Simulation summary

1. tetragonal Pd8In [I4/mmm]: HISS V/N 15 Å3/atom
2. orthorhombic Ta2Ru5Rh [Amm2]: MACE-MPA-0 (machine-learned potential) V/N 15 Å3/atom
3. orthorhombic Ni3GeSe4 [Amm2]: PET-OMat-S (machine-learned potential) V/N 20 Å3/atom
4. orthorhombic Ca2Ni [Pnma]: r2SCAN V/N 29 Å3/atom
5. orthorhombic Co2HfSiGe [Cmcm]: SevenNet-l3i5 (machine-learned potential) V/N 14 Å3/atom
6. hexagonal CoNi [P-6m2]: r2SCAN V/N 11 Å3/atom
7. tetragonal VMo4GeSi2 [I4/mcm]: PBEsol V/N 14 Å3/atom
8. orthorhombic AuCu4Mg2Zn2 [Imm2]: PBEsol V/N 14 Å3/atom
9. rhombohedral Cd4Ge4As7P [R3m]: PET-OMAD-S (machine-learned potential) V/N 25 Å3/atom
10. orthorhombic V2Pd3 [Cmcm]: SevenNet-l3i5 (machine-learned potential) V/N 15 Å3/atom
11. monoclinic KTlS [P21/m]: PBEsol V/N 31 Å3/atom
12. YSc3CNS2 [C2/m]: r2SCAN V/N 16 Å3/atom
13. AcZn2VN4 [I-42m]: r2SCAN V/N 13 Å3/atom
14. trigonal MgCd2Se3 [P-3m1]: MS0 V/N 22 Å3/atom
15. trigonal Co2Ni2Cu [P-3m1]: PET-OMat-S (machine-learned potential) V/N 11 Å3/atom
16. monoclinic Bi3SbS2Se4 [Pm]: PET-OMat-S+D3(BJ) (machine-learned potential) V/N 27 Å3/atom
17. YAg2Al2 [P4/nmm]: r2SCAN V/N 20 Å3/atom
18. orthorhombic CaPdAl2Si [Fmm2]: r2SCAN V/N 18 Å3/atom
19. Ba6SnGeO2 [Fm-3m]: PBEsol V/N 31 Å3/atom
20. orthorhombic Ti4Ru3Cu [Fmmm]: PET-OMat-S (machine-learned potential) V/N 15 Å3/atom
21. hexagonal SrCd6Zn4 [P-6m2]: PET-OMat-S (machine-learned potential) V/N 22 Å3/atom
22. rhombohedral HfSeHBr [R3m]: MACE-MPA-0+D3(BJ) (machine-learned potential) V/N 19 Å3/atom
23. MgTi2Mo [P4/mmm]: PBEsol V/N 17 Å3/atom
24. orthorhombic Sn3Ge2 [Imma]: LDA V/N 28 Å3/atom